| Formula | System | Method | Remark | Arrhenius E_des for intact molecular desorption at 250 °C [eV] | Base-10 logarithm of the rate constant for desorption of the intact molecule in s⁻¹ at 150 °C | Base-10 logarithm of the rate constant for desorption of the intact molecule in s⁻¹ at 250 °C | Base-10 logarithm of the rate constant for desorption of the intact molecule in s⁻¹ at 350 °C | Base-10 logarithm of the rate constant for desorption of the intact molecule in s⁻¹ at 450 °C |
|---|---|---|---|---|---|---|---|---|
| amorphous SiO2 with 4.1 OH per nm² | bis(diethylamino)silane adsorbed, 1.45 nm² cell | transition-state theory on ωB97M-V//r2SCAN+rVV10 | not checked against measurements; one patch of a glass that a learned potential made; the reference surface relaxed to a lower form; the slab has a lower form | 1.07 | 6.8 | 9.3 | 10.9 | 12.1 |